With transition-state theory on optB88-vdW//r2SCAN+rVV10 (no better than guessing on published processes), we obtain for the initial uptake of bis(ethylbenzene)molybdenum after the inhibitor acetylacetone (enol) (100 Pa; a full layer wherever it stays) on clean TiN(100) vs. a-SiO2 with 4.1 OH/nm² (precursor gas at 10 Pa) (remark: r2SCAN+rVV10 missed its lab check on sticking probabilities; first steps on ideal surfaces, not a film's selectivity; one patch of a glass that a learned potential made; the limits are for a further step that takes 1 s or no time; the slab has a lower form; this approach missed its lab check on selectivity; uptake on SiO2 is rough; uptake on TiN(100) is rough) a lower bound of log10 of the TiN(100)-to-SiO2 uptake-rate ratio at 150 °C of -46.8, a lower bound of log10 of the TiN(100)-to-SiO2 uptake-rate ratio at 250 °C of -37.0, a lower bound of log10 of the TiN(100)-to-SiO2 uptake-rate ratio at 350 °C of -31.0, an upper bound of the log10 uptake-rate ratio of TiN(100) to SiO2 at 150 °C of -43.7, an upper bound of the log10 uptake-rate ratio of TiN(100) to SiO2 at 250 °C of -32.7 and an upper bound of the log10 uptake-rate ratio of TiN(100) to SiO2 at 350 °C of -25.2.